strontium lanthanum titanium oxide (SrLa₂TiO₆) (space group R3̄, rhombohedral) (on the lattice of SrLa2SnO6) was studied in DFT-PBEsol, where its elastic Debye temperature equals 390.4 K.

Within DFT-r2SCAN, MnPd3 (space group P63/mmc) is found to have an elastic Debye temperature of 286.1 K.

Ag₇Mg intermetallic (space group Fmmm, orthorhombic) was studied in DFT-PBEsol, where its elastic Debye temperature equals 243.5 K.

Within DFT-r2SCAN, barium aluminum germanide (Ba₃Al₂Ge₂) (space group Immm, orthorhombic) is found to have an elastic Debye temperature of 233.7 K.

Within DFT-r2SCAN, Ta₃SiC (space group Cmcm, orthorhombic) is found to have an elastic Debye temperature of 432.1 K.

Ta₂Re₄Mo intermetallic (space group C2/m, monoclinic) was studied in DFT-PBEsol, where its elastic Debye temperature equals 376.8 K.

Within DFT-HSE06, BaZnCdGa2 (space group Imm2) is found to have an elastic Debye temperature of 254.4 K.

Pd8Sn3 (space group C2/m) was studied in DFT-r2SCAN, where its elastic Debye temperature equals 242.9 K.

Within DFT-r2SCAN, barium gallium hafnium oxide (BaGa₂HfO₆) (space group R3̄, rhombohedral) is found to have an elastic Debye temperature of 379.6 K.

niobium ruthenium germanide (NbRuGe) (space group P6̄m2, hexagonal) was studied in DFT-PBEsol, where its elastic Debye temperature equals 417.4 K.

Ta₄Fe₂NiPtSn₄ (space group I4̄, tetragonal) was studied in DFT-r2SCAN, where its elastic Debye temperature equals 337.8 K.

Within DFT-r2SCAN, MgAl2Te4 (space group Ama2) (on the lattice of MgGa2Te4) is found to have an elastic Debye temperature of 202.6 K.

Within DFT-PBEsol, yttrium magnesium silicide (Y₂Mg₃Si₂) (space group C2/m, monoclinic) is found to have an elastic Debye temperature of 445.5 K.

MnPd₂Li intermetallic (space group Fm3̄m, cubic) was studied in DFT-PBEsol, where its elastic Debye temperature equals 339.9 K.

W₁₆AgAu intermetallic (space group C2/m, monoclinic) was studied in DFT-PBEsol, where its elastic Debye temperature equals 302.8 K.

Cu₂In₃Bi₂ intermetallic (space group C2/m, monoclinic) was studied in DFT-PBEsol, where its elastic Debye temperature equals 174.8 K.

Within DFT-PBEsol, ZnIn2Se4 (space group P-42m) is found to have an elastic Debye temperature of 214.6 K.

KCdCl₂Br (space group P4/mmm, tetragonal) was studied in BLYP, where its elastic Debye temperature equals 190.0 K.

Within DFT-PBEsol, Hf₂CN₄ (space group P3̄m1, trigonal) is found to have an elastic Debye temperature of 293.7 K.

La₄PTe₂Se (space group P2/m, monoclinic) (on the lattice of La4PTe2S) was studied in DFT-PBEsol, where its elastic Debye temperature equals 255.7 K.

Within DFT-PBEsol, LaAuAl intermetallic (space group C2/m, monoclinic) is found to have an elastic Debye temperature of 180.8 K.

Within DFT-PBEsol, PbPtO4 (space group P2/m) is found to have an elastic Debye temperature of 342.7 K.

Within DFT-r2SCAN, Co₅RuAl₆ intermetallic (space group Cmmm, orthorhombic) (on the lattice of Rh5RuAl6) is found to have an elastic Debye temperature of 567.7 K.

Within DFT-PBEsol, Mg3STe2 (space group Imm2) is found to have an elastic Debye temperature of 216.4 K.

rubidium calcium zinc sulfide (Rb₂CaZn₂S₄) (space group C2/m, monoclinic) was studied in DFT-r2SCAN, where its elastic Debye temperature equals 273.9 K.

Rb₄HClBr₂ (space group P2/m, monoclinic) was studied in DFT-r2SCAN, where its elastic Debye temperature equals 155.2 K.

SrCaCuO₂F₂ (space group Cmcm, orthorhombic) (on the lattice of SrPbCuO2F2) was studied in DFT-r2SCAN, where its elastic Debye temperature equals 423.5 K.

Within PET-OMat-S (machine-learned potential), Pb₈S₅Se₃ (space group C2/m, monoclinic) (C2/m order with 46% unlike pairs) is found to have an elastic Debye temperature of 197.2 K.

Within DFT-r2SCAN, Ca₂Pd₂Ag intermetallic (space group C2/c, monoclinic) is found to have an elastic Debye temperature of 234.0 K.

Within DFT-r2SCAN, Ge₃Se (space group Cmcm, orthorhombic) is found to have an elastic Debye temperature of 204.6 K.

Sr₂RhAl intermetallic (space group R3m, rhombohedral) was studied in DFT-HSE06, where its elastic Debye temperature equals 154.1 K.

Li₄MnVP₃O₁₂ (space group P1, triclinic) was studied in DFT-PBEsol, where its elastic Debye temperature equals 542.5 K.